[RPBE//rev-vdW-DF2] CH₂CH(O)CCH/Rh(100) (remark: the same calculation in rev-vdW-DF2 missed its lab check): E_f [CH₄(g)/H₂O(g)/H₂(g) reference] = 5.92 eV
[rev-vdW-DF2] Si-terminated MnP-type RhSi(011) (axes b < a < c) precovered with 2.5 Cl per nm² with adsorbed atomic Rh, 1.58 nm² cell (remark: this method missed its lab check on clean surfaces): E_f vs. bulk Rh = 0.62 eV, change in adsorbate binding energy from the clean surface (positive = weakened, negative = strengthened) = -0.09 eV
[r2SCAN] interstitial H near the interface of amorphous Al2O3 on amorphous InGa3Zn2O8, 6.4 Å into the amorphous InGa3Zn2O8 from interface 1, bonded to 1 O at charge +1, bonded to 2 Zn at charge -1, Fermi level at the VBM of amorphous InGa3Zn2O8, against H2 molecules (remark: one site in one model; its depth differs with its charge; not checked against measurements): E^f (q = -1) = 2.66 eV
[rev-vdW-DF2] COOH coadsorbed with EtCp on Ir(111) (EtCp preadsorbed at 1.9 nm⁻²), 1.61 nm² cell (remark: this method missed its lab check on clean surfaces): E_f [H₂O(g)/CH₄(g)/H₂(g) reference] = 1.06 eV
[r2SCAN] interstitial O near the interface of amorphous HfO2 on amorphous InGa3Zn2O8, 1.1 Å into the amorphous InGa3Zn2O8 from interface 1, bonded to 1 Hf + 1 O at charge +2, bonded to 1 Ga + 1 Hf + 1 In at charge -2, Fermi level at the VBM of amorphous InGa3Zn2O8, against O2 molecules (remark: one site in one model; includes a wider rearrangement of the stack; not converged with the cell's size; not checked against measurements): E^f (q = -1) = 2.02 eV, E^f (q = -2) = 2.43 eV
[HISS] H interstitial near the amorphous La₂O₃/amorphous HfO₂ interface, 6.3 Å into the amorphous La2O3 from interface 2, bonded to 1 O at charge +1, bonded to 4 La at charge -1, Fermi level at the VBM of amorphous La2O3, against H2 molecules (remark: one site in one model; not checked against measurements): E^f (q = +1) = -3.87 eV
[HSE06] an O vacancy near the interface of orthorhombic HfO2(100) on amorphous Al2O3, 5.1 Å into the amorphous Al2O3 from interface 2, at a site bonded to 3 Al, Fermi level at the VBM of orthorhombic HfO2, against O2 molecules (remark: one site in one model; not checked against measurements): E^f (q = +1) = 3.17 eV, E^f (q = 0) = 6.41 eV
[HISS] nitrogen vacancy (V_N) in the vicinity of the Al₂O₃/Al₀.₂₅Ga₀.₇₅N(0001) interface, 3.5 Å into the Al0.25Ga0.75N from interface 2, the N face, (000-1), of Al0.25Ga0.75N against Al2O3, at a site bonded to 4 Ga, Fermi level at the VBM of Al0.25Ga0.75N, against N2 molecules (remark: one site in one model; not converged with the cell's size; not checked against measurements): E^f (q = +3) = -2.50 eV
[HISS] near-interfacial oxygen vacancy in the HfSiO₄/Si(001) system, 2.9 Å into the amorphous HfSiO4 from interface 2, the lower (001) face of Si against HfSiO4, at a site bonded to 3 Hf, Fermi level at the VBM of Si, against O2 molecules (remark: one site in one model; includes a wider rearrangement of the stack; the carrier is trapped on other atoms nearby; not converged with the cell's size; not checked against measurements): E^f (q = +1) = 5.12 eV
[HISS] a Si vacancy near the interface of nitrided SiO2 on the polar faces of 4H-SiC, 0.6 Å into the 4H-SiC from interface 1, the Si face, (0001), of 4H-SiC against nitrided SiO2, at a site bonded to 3 C + 1 N, Fermi level at the VBM of 4H-SiC, against Si (remark: one site in one model; not checked against measurements): E^f (q = -2) = 12.94 eV, E^f (q = -3) = 16.37 eV, E^f (q = -4) = 20.43 eV
[RPBE on r2SCAN geometries] ZrSi2 [Cmcm], neutral Si vacancy (remark: not checked against measurements): E_form vs. elemental bulk Si = 0.83 eV
[DD-PBE0] F at an interstitial site in amorphous In-Ga-Zn oxide (In:Ga:Zn = 1:1:2 at. ratio), at a site where it rests at charge -1 as a fluoride ion, with F bonded to In at 2.19 Å, In at 2.20 Å, Zn at 2.27 Å, Fermi level at the conduction band minimum, against ½F2 (remark: a learned potential made the glass; not checked against measurements; one site in one model): defect formation energy E^f[X^q] for q = -1 = -3.89 eV
[HSE06] H interstitial near the amorphous Y₂O₃/amorphous SiO₂ interface, 3.8 Å into the amorphous Y2O3 from interface 1, bonded to 1 O at charge +2, bonded to 3 Y at charge -1, Fermi level at the VBM of amorphous Y2O3, against H2 molecules (remark: one site in one model; its depth differs with its charge; not checked against measurements): E^f (q = -1) = 2.97 eV
[HISS] N_O defect near the interface between amorphous SiO₂ and the amorphous InGaZnO₄ beneath it, 1.3 Å into the amorphous InGaZnO4 from interface 1, at a site bonded to 1 Ga + 2 In, Fermi level at the VBM of amorphous InGaZnO4, against N2 molecules and O2 molecules (remark: one site in one model; includes a wider rearrangement of the stack; not converged with the cell's size; not checked against measurements): E^f (q = +3) = -1.73 eV, E^f (q = +2) = 0.79 eV
[HSE06] amorphous indium gallium oxide (3:1 In:Ga) with one O replaced by F, at an O site originally bonded to Ga at 1.82 Å, In at 2.23 Å, In at 2.24 Å, Fermi level at the conduction band minimum, against ½F2 and ½O2 (remark: a learned potential made the glass; not checked against measurements; one site in one model): defect formation energy E^f[X^q] for q = +1 = -1.29 eV
[r2SCAN+rVV10//rev-vdW-DF2] RhCl(CO) on Al/Rh-terminated RhAl(110) with 4.0 preadsorbed Cl atoms/nm², 1.01 nm² cell (remark: the same calculation in rev-vdW-DF2 missed its lab check on clean surfaces; the layer rearranges into a higher form than its reference, and a lower one may exist): reaction energy of formation from solid rhodium and the gases CH₄, H₂O, HCl and H₂ = 0.60 eV, change in adsorbate binding energy from the clean surface (positive = weakened, negative = strengthened) = 0.38 eV
[r2SCAN+rVV10//rev-vdW-DF2] CH₃CH₂O(ads) on Ru(0001) at a preadsorbed hfac coverage of 1.3 nm⁻², 1.59 nm² cell, hfac: hexafluoroacetylacetonate (remark: the same calculation in rev-vdW-DF2 missed its lab check on clean surfaces): E_f [CH₄(g)/H₂O(g)/H₂(g) reference] = 0.56 eV
[r2SCAN] fluorine interstitial (F_i) in amorphous Ga-Zn oxide with Ga:Zn = 1:2, at a site where it rests at charge -1 as a fluoride ion, with F bonded to Zn at 2.00 Å, Zn at 2.15 Å, Zn at 2.24 Å, Fermi level at the conduction band minimum, against ½F2 (remark: a learned potential made the glass; not checked against measurements; one site in one model): defect formation energy E^f[X^q] for q = -1 = -3.96 eV
[DD-PBE0] oxygen interstitial (O_i) in amorphous In-Zn oxide with In:Zn = 1:3, at a site where it rests at charge 0 as a peroxide ion, with O bonded to Zn at 1.98 Å, Zn at 2.00 Å, and O bonded to Zn at 1.99 Å, In at 2.14 Å, Fermi level at the conduction band minimum, against ½O2 (remark: a learned potential made the glass; not checked against measurements, and a related check on crystals missed; a single hole may be bound too weakly; one site in one model; includes a lasting rearrangement of the glass): defect formation energy E^f[X^q] for q = -1 = 0.48 eV
[r2SCAN] O interstitial defect in the vicinity of the orthorhombic Hf₀.₅Zr₀.₅O₂(100)/a-SiO₂ interface, 1.6 Å into the orthorhombic Hf0.5Zr0.5O2 from interface 2, bonded to 2 Hf + 1 O + 1 Zr at charge +2, bonded to 1 Hf + 2 Zr at charge -2, Fermi level at the VBM of orthorhombic Hf0.5Zr0.5O2, against O2 molecules (remark: one site in one model; includes a wider rearrangement of the stack; the defect moves or rebonds away from this site; not checked against measurements): E^f (q = -1) = 2.64 eV, E^f (q = -2) = 3.48 eV
[r2SCAN] N₂ interstitial in amorphous Ga-Zn oxide with a cation ratio of Ga:Zn = 1:1, at a site beside a void where it rests at charge 0 as an N2 molecule, with N bonded to Zn at 2.42 Å, and N bonded to no metal, Fermi level at the conduction band minimum, against N2 gas (remark: a learned potential made the glass; not checked against measurements; without dispersion; one site in one model): defect formation energy E^f[X^q] for q = 0 = 0.53 eV
[RPBE//rev-vdW-DF2] I-precovered Mo(110) (5.3 I per nm²) with adsorbed C₂H₅, 1.12 nm² cell (remark: the same calculation in rev-vdW-DF2 missed its lab check on clean surfaces): ΔE_f [CH₄(g)/H₂(g) reference] = 2.44 eV, change in adsorbate binding energy from the clean surface (positive = weakened, negative = strengthened) = 1.12 eV
[rev-vdW-DF2] COOH on Al-terminated ZrAl₃(110) with the ZrAl₃-type (D0₂₃) structure (remark: this method missed its lab check): E_f [H₂O(g)/CH₄(g)/H₂(g) reference] = 0.82 eV
[r2SCAN+rVV10//rev-vdW-DF2] RuH(PF₃)₂ on Si-precovered (12.3 Si/nm²) Ru/Si-terminated CsCl-type RuSi(110), 0.97 nm² cell (remark: the same calculation in rev-vdW-DF2 missed its lab check on clean surfaces; the surface itself rearranges): formation energy referenced to solid Ru and gas-phase HF, PH₃ and H₂ = -6.38 eV, change in adsorbate binding energy from the clean surface (positive = weakened, negative = strengthened) = -0.61 eV
[HSE06] O vacancy in the vicinity of the a-SiO₂/a-La₂O₃ interface, 4.6 Å into the amorphous SiO2 from interface 2, at a site bonded to 2 Si, Fermi level at the VBM of amorphous La2O3, against O2 molecules (remark: one site in one model; includes a wider rearrangement of the stack; not converged with the cell's size; not checked against measurements): E^f (q = +1) = 4.96 eV
[HSE06] As vacancy close to the interface between Al₂O₃ and the As-terminated GaAs(001) surface, 3.6 Å into the GaAs from interface 1, the upper As-terminated (001) face of GaAs against Al2O3, at a site bonded to 4 Ga, Fermi level at the VBM of GaAs, against grey As (remark: one site in one model; the defect moves or rebonds away from this site; not converged with the cell's size; not checked against measurements): E^f (q = -2) = 4.92 eV, E^f (q = -3) = 5.88 eV
[r2SCAN+rVV10//rev-vdW-DF2] adsorbed H atom on the Si-terminated NbSi₂(10-12) surface precovered with 3.9 Cl atoms/nm², 1.53 nm² cell (remark: the same calculation in rev-vdW-DF2 missed its lab check on clean surfaces): E_form (ref. H₂(g)) = -0.26 eV, change in adsorbate binding energy from the clean surface (positive = weakened, negative = strengthened) = 0.29 eV
[r2SCAN] Si on Hf's site near the interface of Hf0.5Zr0.5O2/SiO2 on Si(001), 0.9 Å into the amorphous Hf0.5Zr0.5O2 from interface 2, the first interface of SiO2 with Hf0.5Zr0.5O2, at a site bonded to 6 O, Fermi level at the VBM of Si, against Si and hcp Hf (remark: one site in one model; not checked against measurements): E^f (q = -1) = 4.12 eV
[optB88-vdW//rev-vdW-DF2] W(CH₂)(CH₃)₅/W(110) (remark: the same calculation in rev-vdW-DF2 missed its lab check; some starts fell apart, so it may be short-lived): E_form (ref. W(s), CH₄(g), H₂(g)) = 4.08 eV
[r2SCAN+rVV10//rev-vdW-DF2] adsorbed SiH₃ on the Ni-terminated δ-phase Ni₂Si(100) slab (lattice parameters b < a < c) with a preadsorbed CO coverage of 5.7 nm⁻², 1.05 nm² cell (remark: the same calculation in rev-vdW-DF2 missed its lab check on clean surfaces; the layer rearranges into a higher form than its reference, and a lower one may exist): ΔE_f [SiH₄(g)/H₂(g) reference] = -1.32 eV, change in adsorbate binding energy from the clean surface (positive = weakened, negative = strengthened) = 0.88 eV
[r2SCAN+rVV10//rev-vdW-DF2] atomic P adsorbed on Al/Ru-terminated RuAl(110) (remark: the same calculation in rev-vdW-DF2 missed its lab check; the slab's lower magnetic state isn't used): ΔE_f [PH₃(g)/H₂(g) reference] = -2.21 eV
[HSE06] W_In defect near the interface between amorphous HfO₂ and the amorphous In₃GaZn₂O₈ beneath it, 0.7 Å into the amorphous In3GaZn2O8 from interface 2, at a site bonded to 6 O, Fermi level at the VBM of amorphous In3GaZn2O8, against bcc W and tetragonal In (remark: one site in one model; includes a wider rearrangement of the stack; not converged with the cell's size; a hybrid's energy for a metal is a doubtful reference; not checked against measurements): E^f (q = +3) = -8.87 eV